compound, case, method, remark, "Ge 3d5/2 core-level binding energy (CLBE, from the surface's pre-adsorption vacuum level, aligned to one measured peak) [eV]", Ge 3d5/2 BE shift from the substrate signal [eV], "Ge 3d5/2 CLS in the initial-state approximation, relative to the substrate peak [eV]", screening component of the substrate-referenced germanium 3d5/2 binding-energy shift [eV]
"bare Ge(100), with buckled dimers (p(2×2))", "surface Ge atom (bonded to 3 Ge, and to F of the adsorbate; 0.6 Å below the adsorbate-free surface's top heavy atom) beside reacted SF4 (split into F2S (on Ge) and 2 × F (on Ge)), coverage 0.78 per nm²", r2SCAN ΔSCF on r2SCAN+rVV10 geometries, "its lab check passed, but had no case like this; a 3p hole stands in for the 3d one; other products may be lower", 34.56, 0.77, 0.50, 0.27